{"formula": "Ba₂Pd₃ZnSb₄", "sg": "#115", "xc": "r2SCAN+rVV10", "colour CIELAB (L*)": 66, "colour CIELAB (a*)": 3, "colour CIELAB (b*)": -6, "colour CIELAB (C*)": 7}
{"formula": "LaRu", "sg": "#194", "xc": "r2SCAN", "colour CIELAB (L*)": 82, "colour CIELAB (a*)": -5, "colour CIELAB (b*)": 4, "colour CIELAB (C*)": 6}
{"formula": "YCu₁₁Si", "sg": "#12", "xc": "r2SCAN", "colour CIELAB (L*)": 83, "colour CIELAB (a*)": 3, "colour CIELAB (b*)": 4, "colour CIELAB (C*)": 5}
{"formula": "ScV₆Ge₆", "sg": "#191", "xc": "r2SCAN", "colour CIELAB (L*)": 74, "colour CIELAB (a*)": 2, "colour CIELAB (b*)": 3, "colour CIELAB (C*)": 3}
{"formula": "LaMg₈Ag₄", "sg": "#139", "xc": "r2SCAN", "colour CIELAB (L*)": 87, "colour CIELAB (a*)": -3, "colour CIELAB (b*)": 9, "colour CIELAB (C*)": 10}
{"formula": "Pt₃In₂Ge", "sg": "#63", "xc": "r2SCAN", "colour CIELAB (L*)": 79, "colour CIELAB (a*)": 1, "colour CIELAB (b*)": 4, "colour CIELAB (C*)": 4}
{"formula": "Cu₂HfGa", "sg": "#225", "xc": "r2SCAN", "colour CIELAB (L*)": 75, "colour CIELAB (a*)": 3, "colour CIELAB (b*)": 1, "colour CIELAB (C*)": 3}
{"formula": "Y₄Rh₃Si", "sg": "#25", "xc": "r2SCAN", "colour CIELAB (L*)": 81, "colour CIELAB (a*)": 0.00, "colour CIELAB (b*)": 2, "colour CIELAB (C*)": 2}
{"formula": "MgCu₂Ga₃", "sg": "#71", "xc": "r2SCAN", "colour CIELAB (L*)": 89, "colour CIELAB (a*)": 1, "colour CIELAB (b*)": 2, "colour CIELAB (C*)": 2}
{"formula": "ordered Ba₀.₅Sr₀.₅CaIn", "sg": "#164", "xc": "r2SCAN", "colour CIELAB (L*)": 79, "colour CIELAB (a*)": 0.00, "colour CIELAB (b*)": 17, "colour CIELAB (C*)": 17}
{"formula": "MgZrPt₂Zn₂", "sg": "#164", "xc": "r2SCAN", "colour CIELAB (L*)": 79, "colour CIELAB (a*)": 4, "colour CIELAB (b*)": 3, "colour CIELAB (C*)": 5}
{"formula": "Sc₂Ag₂C", "sg": "#166", "xc": "r2SCAN", "colour CIELAB (L*)": 76, "colour CIELAB (a*)": -2, "colour CIELAB (b*)": 9, "colour CIELAB (C*)": 10}
{"formula": "Sr₃Sn₂N₂", "sg": "#139", "xc": "r2SCAN", "colour CIELAB (L*)": 63, "colour CIELAB (a*)": 0.00, "colour CIELAB (b*)": -8, "colour CIELAB (C*)": 8}
{"formula": "UZrRh₆", "sg": "#123", "xc": "r2SCAN", "colour CIELAB (L*)": 75, "colour CIELAB (a*)": 7, "colour CIELAB (b*)": -6, "colour CIELAB (C*)": 9}
{"formula": "La₄GeAsS₂", "sg": "#10", "xc": "r2SCAN+rVV10", "colour CIELAB (L*)": 59, "colour CIELAB (a*)": 2, "colour CIELAB (b*)": -4, "colour CIELAB (C*)": 4}
{"formula": "Mg₃InGa", "sg": "#11", "xc": "r2SCAN", "colour CIELAB (L*)": 94, "colour CIELAB (a*)": 0.00, "colour CIELAB (b*)": -1, "colour CIELAB (C*)": 1}